Computed values

Q: What does r2SCAN+rVV10 give for (dimethylamino)trimethylsilane adsorbed on β-Si3N4(0001) with 6.0 Cl and 6.0 NH per nm² (1.50 nm² cell)?
A: The shortest distance from the molecule's N to the surface's Cl is 3.10 Å and the net Bader charge of the adsorbed molecule is 0.01 e.